First-principles data

Formula; Symmetry; Case; Theory; Remark; Specific surface energy [J m⁻²]
LiRhS2; P-3m1; (10-10) surface, 12.4 Å film; MACE-MPA-0 (machine-learned potential); -; 0.76
In5P4As; I-4, tetragonal; (100)-oriented surface, 9.3 Å film; PBEsol; -; 0.84
Cd2ZnSeTe2; Cm, monoclinic; (010)-oriented surface, 6.6 Å film; MACE-MPA-0 (machine-learned potential); -; 0.21
MoPd12; Im-3; (001) surface, 7.3 Å film; r2SCAN; -; 1.80
AgAl; P4/nmm, tetragonal; (100)-oriented surface, 5.7 Å film; EAM (force field); -; 1.07
Sn5BiSe6; C2/m, monoclinic; (010)-oriented surface, 6.2 Å film; r2SCAN; -; 0.41
Hf2CN; I41/amd; (001) surface, 9.1 Å film; rMS-RPBEl; doubtful: it includes the strain energy of another functional's geometry; 1.54
RbBS2; R-3c, rhombohedral; (10-10)-oriented surface, 7.6 Å film; r2SCAN+D3(BJ)+SOC; doubtful: it includes the strain energy of another functional's geometry; 0.34
Ag2CdSiS2Se2; Fmm2, orthorhombic; (110)-oriented surface, 8.5 Å film; PBEsol; -; 0.65
TaW2Mo8; C2/m; (110) surface, 8.3 Å film; HSE12s; doubtful: it includes the strain energy of another functional's geometry; 3.71
Ag5Al2; R-3m, rhombohedral; (10-11)-oriented surface, 7.5 Å film; EAM (force field); doubtful: the cells may differ in a second way, such as a distortion that only some of them made, so their differences needn't come from the stated change; 1.05
LaPdIn2; Cmcm, orthorhombic; (001)-oriented surface, 14.9 Å film; HSE06; doubtful: it includes the strain energy of another functional's geometry; 1.08
BeO; F-43m; (110) surface, 10.8 Å film; PBEsol; -; 1.63
SrPtGa; P-6m2; (11-20) surface, 4.3 Å film; PBEsol; -; 0.85
NiCuTe; P4/nmm; (001) surface, 5.8 Å film; PBEsol; -; 0.51
Pt4Sn; I4/m, tetragonal; (100)-oriented surface, 9.4 Å film; MS0; doubtful: it includes the strain energy of another functional's geometry; 1.56